Simulation summary

| formula | symmetry | case | functional | remark | result |
|---|---|---|---|---|---|
| As on the Si site at the Si-terminated CoSi2(111)/Si-terminated 3C-SiC(111) coincidence interface | - | areal solute density 1/1.10 nm⁻², commensurate 9:13 surface cells, θ = 13.9°, ε(SiC) = 1.5%, 1.5% | DFT (r2SCAN) | not checked against measurements; an idealized interface, with no sites tried inside the SiC; includes a transfer of charge that parted faces wouldn't have | energy change on moving a substitutional solute atom from bulk CoSi2 to the SiC fracture surface -1.34 eV |
| substitutional N at the O site in a-InGaZnO with In:Ga:Zn = 1:2:1 | - | - | DD-PBE0 | a learned potential made the glass; not checked against measurements, and a related check on crystals missed; the sites that gave a value needn't be typical | width (standard deviation) of the distribution over sites of V_O filling energies (from half a molecule of N2, charge going from 0 to -1, EF = E_CBM) 0.36 eV; width (standard deviation) of the distribution over sites of V_O filling energies (from half a molecule of N2, charge going from +2 to -1, EF = E_CBM) 0.59 eV |
| H interstitial near the o-Hf0.5Zr0.5O2(100)/a-SiO2 interface | - | d = 1.4 Å from interface 2 into a-SiO2, bonding: 1 O (q = +1), 1 Hf + 1 Zr (q = -1) | hybrid DFT (HSE06) | one site in one model; its depth differs with its charge; this method missed its lab check; includes rebonding | configuration-coordinate difference ΔQ between the +1 and -1 charge states 8.1 amu^½ Å |
| orthorhombic Hf0.5Zr0.5O2(100) on amorphous Al2O3 | - | model's only Hf atom bonded to six O in the orthorhombic Hf0.5Zr0.5O2 in a stack | PBEsol on HSE06 geometries | atoms' shifts narrowly missed their lab check; one small model of the interface; the alloy is an ordered stand-in; the frozen core made Hf's shifts 21% too large in test molecules | initial-state Hf 4f binding-energy shift (relative to the mean line inside the orthorhombic Hf0.5Zr0.5O2) -0.24 eV |
| hydroxylated (001) surface of anatase TiO2 with 4.7 terminal OH groups per nm² | - | N atom (in C6H19N2Si, which has no bond to the surface; bonded to 2 C and Si) of reacted SiMe2(NMe2)2 (turned into C6H19N2Si (with H from the slab, with no bond to the surface)), coverage 0.78 × 10¹⁴ cm⁻² | r2SCAN ΔSCF on r2SCAN+rVV10 geometries | not checked against measurements; the real surface's full reconstruction is left out; other products may be lower | N 1s core-electron binding energy shift (ΔCEBE) from N with 2 C and one Si as bonded neighbors in an isolated Me2Si(NMe2)2 molecule 1.00 eV; initial-state contribution to the N 1s core-level shift relative to N bonded to 2 C and Si in gas-phase SiMe2(NMe2)2 1.91 eV; final-state (FS) component of the N 1s core-electron binding energy shift from N coordinated by 2 C and one Si in gas-phase bis(dimethylamino)dimethylsilane (BDMADMS) -0.91 eV |
| gas-phase electron–CI3 collision process yielding the CI2⁺ fragment ion, a neutral I atom and 2 free electrons | - | - | B2GP-PLYP-D3(BJ)//ωB97X-D3(BJ) | not checked against measurements | thermodynamic threshold (T = 0 K) 10.00 eV |
| gas-phase reaction TiH(NEt2)3 → Ti(NEt2)2 + HNEt2 | - | - | ωB97M(2)//PBE0-D3(BJ) | not checked against measurements | ΔH_rxn at 298 K 256.3 kJ/mol |
| He + Hg system (two neutral atoms in free space) | - | most stable electronic state found within the spin-unrestricted approach | scalar-relativistic CCSD(T) | unlike r2SCAN's | net number of unpaired electrons at 0.35 Å 0.00; net number of unpaired electrons at 0.4 Å 0.00 |
| m-phase HfO2(001) on an amorphous SiO2 layer | - | Si atom (bonded to 4 O at 1.59 to 1.67 Å; 3.2 Å from the defect's centre; 1.2 Å into the amorphous SiO2 from the interface) at interstitial Hf (charge +4; 1.4 Å into the amorphous SiO2 from the interface) in a stack | HSE06 ΔSCF | atoms' shifts narrowly missed their lab check; one small model of the interface; includes a wider rearrangement of the stack; atoms move off their sites; the frozen core made Si's shifts 12% too large in test molecules | Si 2p XPS peak shift toward higher binding energy from the average position inside the amorphous SiO2 before the defect is introduced 1.08 eV |
| amorphous Ga-Zn oxide (Ga:Zn = 1:5) | - | Zn atom (bonded to 4 O; 3.63 Å from the defect) at an O vacancy holding two H (charge 0; as two H on metals; the missing O was bonded to 2 Ga and 1 Zn; nearest metals Ga at 1.7 Å, Zn at 1.9 Å, Ga at 2.9 Å, Zn at 3.4 Å and Zn at 3.6 Å) | DFT (r2SCAN) | not checked against measurements; a learned potential made the glass; includes a lasting rearrangement of the glass; with the core hole its sign may differ | Zn 1s binding energy shift in the initial-state approximation, relative to the Zn mean in the pristine film 0.29 eV; initial-state ΔBE(Zn 1s) vs. the same atom without the defect -0.30 eV |
| intermetallic PtAl2 | Fm-3m, no. 225 | platinum vacancy | DFT (r2SCAN) | this method missed its lab check on diffusion in compounds | effective formation energy at 300 °C and exact stoichiometry 1.80 eV |
| zinc-blende GaAs | F-43m | Ge on Ga's site, in the growth that favours it most, with chemical potentials relative to the elements of -0.05 eV for Ge and -0.84 eV for Ga | r2SCAN with HSE06 band edges | not checked against measurements | formation energy at the VBM for charge state +1 -0.33 eV; formation energy at the VBM for charge state -1 2.75 eV; defect formation energy at mid-gap 0.35 eV |
| molybdenum silicide (Mo3Si) | Pm-3n, no. 223 | tungsten on the molybdenum site | RPBE + defect scattering theory | not checked against measurements; spin-orbit coupling would change it | residual resistivity per atomic percent in the dilute limit 0.129 μΩ cm per at.% |
| zinc-blende SiGe | F-43m | Co on Si's site, an ordered alloy, net spin 1 μB at charge 0 and 2 μB at charge -1 | HISS | may be a broken-symmetry spin state; such values missed their lab check | full width at half maximum of the emission band at 0 K for hole capture at charge -1 0.08 eV |
| Sr-substituted polar orthorhombic HfO2 with Sr on 3.12% of cation sites and 1.56% of the O sites vacant to compensate it | - | ε = +1% (biaxial), (001) film, Hf31SrO63 SQS supercell, uniform P reversal, spacer and polar layers trading places | DFT-PBEsol | not checked against measurements | polarization switching barrier 29.7 meV per formula unit; energy of the switched state relative to the initial state, with the dopant sites unchanged 17.0 meV per formula unit; spontaneous polarization Ps (half the switched charge along c) 46.6 μC cm⁻² |
| the Σ27 (552)[1-10] symmetric tilt grain boundary in bcc Ta | - | - | DFT-PBEsol | the same calculation in r2SCAN missed its lab check; may depend on the cell's size | interfacial energy of the grain boundary 1.388 J/m² |
| (11-20)-plane 180° domain wall of wz-CuBr | - | armchair inversion domain boundary, +3% biaxial strain perpendicular to the c axis | DFT-PBEsol | not checked against measurements | EDW 15 mJ/m²; Ea for one-step motion of the whole domain wall, per unit area 52.1 mJ/m²; difference in polarization between the domains on either side of the wall 54.2 μC cm⁻² |
| bond cleavage in B2* to give 2 B* at the tetragonal WSi2(112) surface terminated by Si atoms | - | - | optB88-vdW//rev-vdW-DF2 | the same calculation in rev-vdW-DF2 missed its lab check; the surface itself rearranges; the barrier may be too low, as DFT didn't follow the whole path | forward barrier Ea,fwd, referenced to the adsorbed reactant 1.62 eV |
| bare Mo(110) | - | reaction Mo(PhEt)2 → C16H19Mo* + H* (by C-H scission; Mo(PhEt)2 = bis(ethylbenzene)molybdenum) at a full inhibitor layer of aniline (bound by aniline → C6H6N* + ½ H2; 2.6 per nm²), 1.54 nm² cell, gas at 10 Pa | transition-state theory on r2SCAN+rVV10 | not checked against measurements; a spectator ligand has slipped on or left its metal; an unconfirmed saddle; the inhibitors move aside, over an unknown barrier; with estimated vibrations | Arrhenius activation energy at 250 °C, relative to the adsorbed state 2.46 eV; log10 of the prefactor of the reaction from the adsorbed state in s⁻¹ at 250 °C 12.5; lg(k/s⁻¹) for the reaction starting from the adsorbed state, 250 °C -11.2 |
| h-BN | P63/mmc, no. 194 | oxygen interstitial, atoms exchanged with reservoirs of the pure elements | r2SCAN+rVV10 with HSE06 band edges | a lower state may be missing; not checked against measurements | defect formation energy at mid-gap 1.25 eV; favored charge state for the Fermi level at the gap center -1 e |
| titanium-doped o-Hf0.5Zr0.5O2 (Pbcn), dopant content 6.25% of cation sites | - | epitaxially strained to the (001) plane of the polar phase at -3% biaxial strain, in its own lowest-energy orientation, single Hf15Zr15Ti2O64 SQS | HSE06 on r2SCAN+rVV10 geometries | not checked against measurements | highest occupied electronic level measured from that of the polar Pca2_1 film, with energies lined up at the anions -0.45 eV; conduction band minimum relative to that of the polar Pca21 film (aligned at the anions) 0.14 eV |
| β-Si3N4(0001) with 6.0 NH2 and 6.0 NH per nm² | - | band of the umbrella of CH3 bonded to N (mixed with the antisymmetric deformation of CH3 bonded to Si; 2 modes per cell) at the reacting site after the step N-H* + SiMe2(NMe2)2 → N-SiMe2(NMe2)* + HNMe2, 1.5 nm² cell | rev-vdW-DF2 | not checked against measurements; the product may have lower forms | per-cell infrared absorption intensity for light polarized normal to the surface 0.8 km/mol |
| tantalum silicide (TaSi2) | P6222, no. 180 | titanium diffusion by exchange with a vacancy, Ta-site substitutional–vacancy pair, vacancy also on the Ta site | DFT (r2SCAN) | this method missed its lab check; an upper bound | diffusion activation energy at constant vacancy concentration 5.68 eV |
| gaseous HfBr(NMe2)3 | - | name: bromotris(dimethylamido)hafnium | PBE0-D3(BJ)//ωB97X-D3(BJ) | not checked against measurements; the ion is at best metastable | negative-ion vertical detachment energy 1.00 eV |